Simulation summary

| crystal | symmetry | system | theory | remark | result |
|---|---|---|---|---|---|
| rhombohedral ordered Hf0.25Zr0.5Ti0.25Se2 | #160 | P = 4 GPa | MACE-MPA-0 (machine-learned potential) | - | volume 20.6 Å³/atom |
| monoclinic ordered Al0.5Sc0.25In0.25N | #10 | uniaxial strain ∥ [001]: +1.6% | r²SCAN | - | unit-cell edge length a 5.274 Å; lattice parameter b 3.046 Å; cell length c 5.418 Å; density ρ 5.474 g/cm^3; mean distance to the closest neighbouring atom 2.124 Å; distance from aluminum to the closest atom in its first coordination shell 2.063 Å |
| S2Se2SnTi | - | 2D sheet, fixed HfSnS2Se2 cell | r²SCAN | - | EA 6.26 eV |
| trigonal Se8TaTi3 | #164 | (0001) in-plane biaxial strain of +2.4% | GFN1-xTB (tight binding) | doubtful: it relaxed to a cell whose proportions differ from the given one's by over 8% | volume 19.7 Å³/atom |
| CaEuAl8 | Cmmm | - | GGA-PBE | - | mean density of states in a window of roughly ±0.2 eV centred on EF 0.347 states/eV per atom; spin polarization near EF 17.00 %; maximum local spin moment 6.543 μB |
| hexagonal ReSe4W | #187 | - | PBE+D3(BJ) | - | unit-cell edge length a 3.275 Å; cell length c 12.68 Å; density ρ 9.672 g/cm^3; mean distance to the closest neighbouring atom 2.530 Å; distance from rhenium to the closest atom in its first coordination shell 2.524 Å; longest Re bond length in the first coordination shell 2.524 Å |
| monoclinic AlCoNa2O4 | #12 | - | GGA-PBEsol | without LO-TO splitting | maximum zone-center phonon frequency (no LO-TO splitting) 610 cm-1 |
| PdPt2Te3 | Cmc21 | -2% biaxial strain in the (001) plane | revPBE | - | mean density of states in a window of roughly ±0.4 eV centred on EF 0.518 states/eV per atom |
| tetragonal MgS3 | #113 | - | PET-OMat-S (machine-learned potential) | doubtful: it relaxed to a cell whose proportions differ from the given one's by over 8% | E_form -0.47 eV/atom |
| NbWCN | P3m1 | - | GGA-PBEsol | - | mean density of states in a window of roughly ±0.2 eV centred on EF 0.248 states/eV per atom; mean Fermi velocity ⟨vF⟩ 3.922 10⁵ m/s |
| trigonal MoNb3S7Se | #156 | (0001) in-plane biaxial strain of +0.5% | LDA | doubtful | mean density of states in a window of roughly ±0.4 eV centred on EF 0.540 states/eV per atom |
| cubic ordered InAs0.25P0.75 | #215 | - | GFN1-xTB (tight binding) | - | empirical Vickers hardness estimate 3.291 GPa; polycrystalline longitudinal sound velocity 4.385 km/s; speed of sound (shear waves, polycrystal) 2.123 km/s; Debye temperature from elastic wave velocities 237.0 K |